La₂PtSn₃ (Cm, No. 8) was studied in r²SCAN, where its plasma frequency equals 1.68 eV, its rms Fermi velocity equals 2.90 ×10⁵ m/s, its resistivity times mean free path equals 53.2 ×10⁻¹⁶ Ω m², its lowest plasma frequency equals 1.56 eV, its highest plasma frequency equals 1.90 eV and its resistivity times mean free path along best axis equals 43.2 ×10⁻¹⁶ Ω m².

Ca₂Zn₃Ge (Fmmm, No. 69) was studied in r²SCAN, where its plasma frequency equals 3.25 eV, its rms Fermi velocity equals 4.46 ×10⁵ m/s, its resistivity times mean free path equals 22.7 ×10⁻¹⁶ Ω m², its lowest plasma frequency equals 2.94 eV, its highest plasma frequency equals 3.44 eV and its resistivity times mean free path along best axis equals 19.0 ×10⁻¹⁶ Ω m².

Within r²SCAN, Zr₂Ti₃Bi₂ (C2/m, No. 12) is found to have a plasma frequency of 1.37 eV, a rms Fermi velocity of 1.99 ×10⁵ m/s, a resistivity times mean free path of 55.9 ×10⁻¹⁶ Ω m², a lowest plasma frequency of 1.28 eV, a highest plasma frequency of 1.52 eV and a resistivity times mean free path along best axis of 45.6 ×10⁻¹⁶ Ω m².

Within r²SCAN, FePd₃ (Imm2, No. 44) is found to have a plasma frequency of 5.42 eV, a rms Fermi velocity of 5.79 ×10⁵ m/s, a resistivity times mean free path of 11.7 ×10⁻¹⁶ Ω m², a lowest plasma frequency of 4.75 eV, a highest plasma frequency of 6.17 eV and a resistivity times mean free path along best axis of 8.37 ×10⁻¹⁶ Ω m².

Within r²SCAN, Ag₇Au₃In₂ (Cmmm, No. 65) is found to have a plasma frequency of 6.76 eV, a rms Fermi velocity of 10.9 ×10⁵ m/s, a resistivity times mean free path of 12.4 ×10⁻¹⁶ Ω m², a lowest plasma frequency of 6.67 eV, a highest plasma frequency of 6.86 eV and a resistivity times mean free path along best axis of 12.2 ×10⁻¹⁶ Ω m².

Pr₃AlN (Pm3̄m, No. 221) was studied in r2SCAN+rVV10, where its plasma frequency equals 3.30 eV, its rms Fermi velocity equals 5.50 ×10⁵ m/s and its resistivity times mean free path equals 24.9 ×10⁻¹⁶ Ω m².

Co₈MnS₈ (Fm3̄m, No. 225) was studied in r²SCAN, where its plasma frequency equals 1.53 eV, its rms Fermi velocity equals 1.70 ×10⁵ m/s, its resistivity times mean free path equals 39.1 ×10⁻¹⁶ Ω m² and its spin polarisation of current equals 29 %.

Within r²SCAN, Ta₄Ga₂N (Pbam, No. 55) is found to have a plasma frequency of 3.46 eV, a rms Fermi velocity of 4.67 ×10⁵ m/s, a resistivity times mean free path of 20.1 ×10⁻¹⁶ Ω m², a lowest plasma frequency of 2.33 eV, a highest plasma frequency of 4.86 eV and a resistivity times mean free path along best axis of 10.9 ×10⁻¹⁶ Ω m².